Computed values

At the ωB97M-V/SMD//B3LYP-D4 with no outer waters level, the aqueous conversion of [Ni(OH)3(H2O)3]⁻ (distorted octahedral, triplet) to [Ni(OH)3(H2O)]⁻ (tetrahedral, triplet) (any H2O consumed or released counted as liquid water) (remark: not checked against measurements) shows a Gibbs energy change under standard-state conditions at 25 °C of -12.1 kJ mol⁻¹.

At the LC-ωPBE-D3(BJ)/SMD//B3LYP-D4 with no outer waters level, the aqueous conversion of [Co(C2H8N2)2(H2O)2]²⁺ (octahedral, quartet, ligand bound by 4 amine N) to [Co(C2H8N2)2(H2O)2]²⁺ (octahedral, doublet, ligand bound by 4 amine N) (ligand, in any protonation state: ethylenediamine) (remark: not checked against measurements) shows a Gibbs energy change under standard-state conditions at 25 °C of -2.8 kJ mol⁻¹.

At the ωB97M-V/SMD//B3LYP-D4 with 12 explicit outer waters and a learned potential's vibrations level, the aqueous conversion of [Ti(C6H5O2)(OH)(H2O)4]²⁺ (octahedral, singlet, ligand bound by 1 phenolic O, protonated at phenolic O) to [TiO(C6H6O2)(H2O)4]²⁺ (octahedral, singlet, ligand bound by 1 phenolic OH, protonated at coordinated phenolic O and phenolic O) (balanced by liquid water; ligand, in any protonation state: catecholate) (remark: not checked against measurements; unsure by about 10 kJ/mol) shows a Gibbs energy change under standard-state conditions at 25 °C of 25.0 kJ mol⁻¹.

According to r2SCAN-D4/SMD//B3LYP-D4 with no outer waters, the aqueous conversion of [Co(C2H6O7P2)(H2O)4]⁺ (octahedral, singlet, ligand bound by 2 phosphoryl O, protonated at alcohol O and phosphoryl O ×2) to [Co(C2H6O7P2)(H2O)5]⁺ (octahedral, singlet, ligand bound by 1 phosphoryl O, protonated at alcohol O and phosphoryl O ×2) (balanced by liquid water; ligand, in any protonation state: 1-hydroxyethane-1,1-diphosphonate) (remark: not checked against measurements) has a Gibbs energy change under standard-state conditions at 25 °C of 26.8 kJ mol⁻¹.

At the PBE0-D3(BJ)/SMD//B3LYP-D4 with no outer waters level, the aqueous conversion of [Mg(C4H4O6)(H2O)5] (octahedral, singlet, ligand bound by 1 carboxyl O, protonated at alcohol O ×2) to [Mg(C4H4O6)(H2O)4] (octahedral, singlet, ligand bound by 1 alcohol OH and 1 carboxyl O, protonated at alcohol O and coordinated alcohol O) (balanced by liquid water; ligand, in any protonation state: L-tartrate) (remark: not checked against measurements) shows a Gibbs energy change under standard-state conditions at 25 °C of 2.0 kJ mol⁻¹.

According to PBE0-D3(BJ)/SMD//B3LYP-D4 with no outer waters, the aqueous conversion of [Zn(H3SiO4)(OH)(H2O)4] (octahedral, singlet, ligand bound by 1 O, protonated at O ×3) to [Zn(H3SiO4)(OH)(H2O)2] (tetrahedral, singlet, ligand bound by 1 O, protonated at O ×3) (balanced by liquid water; ligand, in any protonation state: silicate) (remark: not checked against measurements) has a Gibbs energy change under standard-state conditions at 25 °C of -16.3 kJ mol⁻¹.

At the ωB97M-V/SMD//B3LYP-D4 with no outer waters level, the aqueous conversion of [Cu(CHN4)(H2O)4]⁺ (square pyramidal, doublet, ligand bound by 1 ring N) to [Cu(CHN4)(H2O)5]⁺ (octahedral, doublet, ligand bound by 1 ring N) (balanced by liquid water; ligand, in any protonation state: tetrazolate) (remark: not checked against measurements) shows a Gibbs energy change under standard-state conditions at 25 °C of 2.8 kJ mol⁻¹.

According to r2SCAN-D4/SMD//B3LYP-D4 with no outer waters, the aqueous conversion of [Ga(C2H5O7P2)(OH)(H2O)2]⁻ (trigonal bipyramidal, singlet, ligand bound by 2 phosphoryl O, protonated at alcohol O and phosphoryl O) to [Ga(C2H6O7P2)(OH)2(H2O)]⁻ (trigonal bipyramidal, singlet, ligand bound by 2 phosphoryl O, protonated at alcohol O and phosphoryl O ×2) (balanced by liquid water; ligand, in any protonation state: 1-hydroxyethane-1,1-diphosphonate) (remark: not checked against measurements) has a Gibbs energy change under standard-state conditions at 25 °C of 6.7 kJ mol⁻¹.

At the PBE0-D3(BJ)/SMD//B3LYP-D4 with no outer waters level, the aqueous conversion of [GaCl3(H2O)] (tetrahedral, singlet) to [GaCl3(H2O)2] (trigonal bipyramidal, singlet) (balanced by liquid water) (remark: not checked against measurements) shows a Gibbs energy change under standard-state conditions at 25 °C of 11.1 kJ mol⁻¹.

At the r2SCAN-D4/SMD//B3LYP-D4 with no outer waters level, the aqueous conversion of [Cu(C2H7NO)(H2O)2]⁺ (T-shaped, singlet, ligand bound by 1 amine N, protonated at alcohol O) to [Cu(C2H7NO)(H2O)]⁺ (T-shaped, singlet, ligand bound by 1 alcohol OH and 1 amine N, protonated at coordinated alcohol O) (balanced by liquid water; ligand, in any protonation state: ethanolamine) (remark: not checked against measurements) shows a Gibbs energy change under standard-state conditions at 25 °C of -8.0 kJ mol⁻¹.

At the r2SCAN-D4/SMD//B3LYP-D4 with no outer waters level, the aqueous conversion of [Cu(CO3)(H2O)2]⁻ (T-shaped, singlet, ligand bound by 1 O) to [Cu(HCO3)(OH)]⁻ (linear, singlet, ligand bound by 1 O, protonated at O) (balanced by liquid water; ligand, in any protonation state: carbonate) (remark: not checked against measurements) shows a Gibbs energy change under standard-state conditions at 25 °C of -18.8 kJ mol⁻¹.

At the ωB97M-V/SMD//B3LYP-D4 with 12 explicit outer waters and a learned potential's vibrations level, the aqueous conversion of [FeF3(H2O)3]⁻ (octahedral, quintet) to [FeF3(H2O)]⁻ (tetrahedral, quintet) (any H2O consumed or released counted as liquid water) (remark: not checked against measurements; unsure by about 10 kJ/mol) shows a Gibbs energy change under standard-state conditions at 25 °C of 38.0 kJ mol⁻¹.